amorphous InGaZnO4 of low density (5.24 g/cm³), metal with a share of the trapped electrons at interstitial H (charge -1; with two electrons trapped on metals)
functional: r²SCAN ΔSCF
remark: not checked against measurements; a learned potential made the glass; some sites may ionize in a larger cell; some sites aren't minima in HSE06; most sites include a lasting rearrangement of the glass; most sites are probably less stable than at charge +1
scatter (1σ) of the core-level In 3d binding-energy shift (over 37 sites where that is In): 0.38 eV